Task: estimate the r2SCAN with HSE06 band edges result for antisite nitrogen on the gallium sublattice in monoclinic Ca3Ga2N4 (#15) (growth conditions giving the lowest defect formation energy).
Answer: formation energy with Fermi level in mid gap 5.00 eV